Simulation summary

1. CH3CH2I on Cl-precovered Ir(111) (7.8 Cl/nm²), in-plane cell area 1.03 nm²: rev-vdW-DF2 (remark: the search may have missed a lower arrangement of the layer) minimum adsorbate–surface I–Ir distance 2.69 Å, d_max(C-H) within the adsorbate 1.10 Å, intramolecular C–C bond length of the adsorbed species 1.51 Å, C–I bond length in the adsorbate 2.20 Å